{"formula": "Hf3Sr3HO8", "sg": "I4/mcm", "case": "intermediate pair configuration", "xc": "r2SCAN+rVV10", "remark": "doubtful", "total magnetic moment per cell [μB]": 0.001}
{"formula": "AuKSe2", "sg": "P4/mbm", "case": "neutral vacant gold site, periodic cell with 32 atoms", "xc": "HSE", "remark": "doubtful", "total magnetic moment per cell [μB]": 0.000, "largest on-site spin moment [μB]": 0.000}